Within PBE+D3(BJ), HfVSe4 (P-3m1) is found to have a DOS within ~0.2 eV of E_F of 0.361 states/eV per atom, a spin polarization P close to the Fermi level of 61.77 % and a largest on-site spin moment of 1.225 μB.